In1 Te1 in P-6m2, hexagonal; PBEsol+D3(BJ); ΔE (vs. C2/m phase): 36.88 meV atom⁻¹
Zr2CTl in P63/mmc; r2SCAN meta-GGA; V/N: 18.5 Å^3/atom
Ge5 N8 Si1 in I-4, tetragonal, under biaxial strain of +2.4% in the (001) plane; r2SCAN+D3(BJ) (remark: doubtful); direction-averaged hole mass mh (harmonic mean): 1.504 m_e
Hf2 O6 Zr1 in P-3m1, trigonal; PBE0@PBE; calculated min. direct gap: 6.353 eV
Hf5 N8 Si1 in R-3m, rhombohedral, P = 10 GPa; DFT-LDA (remark: doubtful); direction-averaged hole mass mh (harmonic mean): 0.582 m_e
K1 Na1 Nb1 O6 Ta1 in Pmmm, orthorhombic, under biaxial strain of -1.6% in the (100) plane; DFT (PBEsol); distance from Ta to its farthest first-shell neighbor: 1.994 Å; ε⊥ (normal to the (100) plane): 0.568 %
Ge1 Sn1 in Pmna, orthorhombic; rSCAN; V/N: 28.8 Å^3/atom
Ga3 Nd1 in Pm-3m, cubic; DFT (PBEsol); a: 4.257 Å; ρ: 7.608 g cm⁻³; average nearest-neighbor distance: 3.010 Å; distance from gallium to the closest atom in its first coordination shell: 3.010 Å; distance from Ga to its farthest first-shell neighbor: 3.010 Å